Calculated properties

Calculations on La4Si2O7S3 (space group No. 141) with DFT (r2SCAN) yield a static permittivity of 18.0. With r2SCAN and r2SCAN+rVV10, we obtain for Al2Te5 (space group C2/m) a static permittivity of 24.1. With DFT (r2SCAN), we obtain for ordered Mg0.25Zn0.75O (space group No. 31) a static permittivity of 7.9. Calculations on LaMgAuP2 (space group P3m1) with DFT (r2SCAN) yield a static permittivity of 23.1.